First-principles data

At the r2SCAN+rVV10 level, a two-dimensional crystal of GeBi2Te4 [R-3m] (1 layer) shows a calculated bandgap of 1.25 eV. As measured, bulk GeBi2Te4 (R-3m) has a band gap of 0.23 eV.
According to PBE, the (010) face of PtPdSi2 [Pmc21] (12.1 Å film) has a specific surface energy of 1.88 J m⁻².
According to PBE, TiMoWNiGe8 [Pm] has an average distance d_avg from Mo to the 9 nearest atoms of 2.698 Å and an average distance d_avg from W to the 9 nearest atoms of 2.671 Å.
At the LDA level, P substituting for S (PS) (next to 3 Bi) in BiSb3S2Te4 [Cm] (1 in 6) shows a calculated largest spacing between adjacent energy levels near the Fermi level of 0.268 eV and a calculated HOMO-LUMO gap of 0.000 eV.